DFT results

| crystal | space group | system | method | result |
|---|---|---|---|---|
| (001)-oriented CeAgSi2 surface | Cmcm, #63 | 4.1 Å film | HSE06 | DOS near EF (about ±0.2 eV) 0.354 states/eV per atom; spin polarization ratio near the Fermi energy 1.75 %; largest local magnetic moment (spin contribution) 0.973 μ_B |
| Ag12Ga3Sn | P4/mmm, #123 | Pb_Ga (site 2 of 2), 1 in 6 | PBEsol | DOS near EF (about ±0.4 eV) 0.310 states/eV per atom |
| MAX-phase V2CGe | - | - | PET-MAD-S 1.6 (machine-learned potential) | volume 11.8 Å³/atom |
| Sr4SiGeO8 | Cmmm, #65 | - | HSE06+BSE | refractive index at λ = 589 nm from the Bethe–Salpeter equation 2.000 |
| NiAl5 | I4/mcm, #140 | neutral V_Ni, 48-atom cell, Ni-rich | PBEsol | E_form 2.76 eV |
| (100)-oriented K2CdSbH surface | P21/m, #11 | 14.1 Å film | AM05 | theoretical band-gap energy 1.01 eV |
| (110)-oriented V9Ir surface | C2/m, #12 | 7.9 Å film | HSE06 | theoretical band-gap energy 0.00 eV |
| Pt12SnPb3 | Im-3m, #229 | - | r2SCAN | formation energy from the elements -0.18 eV/atom |